Calculated properties

* the aqueous cleavage of the Si-O bond of Si(OH)3-OGa(OH)2(H2O) (a cluster model of a silicate of Ga) by H3PO4, 3 further explicit waters, etchant at 1 mol/L, associative path: ωB97M-V/SMD//B3LYP-D4 (remark: this method missed its lab check; the metal has fewer neighbors than in many solids, so may react far more easily than its film; the metal may hold too few waters; forms with a further bridge, which can be much lower, were left out) implicit-solvent correction to the activation free energy at 25 °C -26.7 kJ/mol, zero-point correction to the Gibbs free energy barrier at 25 °C -1.8 kJ/mol, thermal enthalpy contribution to the Gibbs free energy of activation at 25 °C -2.6 kJ/mol, entropy correction (-TΔS) to the Gibbs activation energy at 25 °C 6.5 kJ/mol